## indium antimonide-IV [Cmcm], vanadium substituting for indium (site 2 of 2), substitution level 1/12
r2SCAN results
remark: doubtful: it includes the strain energy of another functional's geometry
substitution energy E_sub: 0.59 eV